DFT results

With DFT-PBEsol, we obtain for a neutral vacant rhodium site (VRh) in tetragonal Rh₄SrP₃ in P4/mmm, No. 123 (32 atoms per supercell) a mean density of states in a window of roughly ±0.4 eV centred on EF of 0.418 states/eV per atom. Calculations on a (11-20) film of AuK₂Cs₃As₂ (ca. 9 Å thick, in the ordered crystal's own setting, outermost Au sites occupied by In) with HISS+SOC yield an E_vac − E_CBM of 2.42 eV. With DFT-r2SCAN, we obtain for the (110) surface of Ba2Ir3O8 in C2/m (11.1 Å film) a VBM depth below vacuum of 3.47 eV. With DFT-PBEsol, we obtain for a (101̄1)-oriented hexagonal Yb₅Si₃ surface in P6₃/mcm, No. 193 (4.8 Å thick layer) a mean density of states in a window of roughly ±0.2 eV centred on EF of 5.188 states/eV per atom. Calculations on a (100)-oriented tetragonal Si₃Ge₂Sn surface in I4̄m2, No. 119 (6.0-Å-thick slab passivated with hydrogen) with MACE-MPA-0 (machine-learned potential) yield a surface formation energy with respect to the bulk and H₂ molecules of 0.143 J/m^2. Calculations on hexagonal Fe₃Ti₃As₂P in P6̄, No. 174 with optB88-vdW yield a mean density of states in a window of roughly ±0.4 eV centred on EF of 0.802 states/eV per atom. With BEEF-vdW, we obtain for a phosphorus-on-tellurium substitution (PTe) in hexagonal ZrHfCTe in P6₃mc, No. 186 (site fraction 1/8) (remark: doubtful: it includes the strain energy of another functional's geometry) a ΔE_sub of -0.66 eV. With optB86b-vdW, we obtain for a (010)-oriented orthorhombic YB₂C surface in Pbam, No. 55 (6.8 Å thick layer) (remark: doubtful: it includes the strain energy of another functional's geometry) a specific surface energy of 2.65 J/m^2.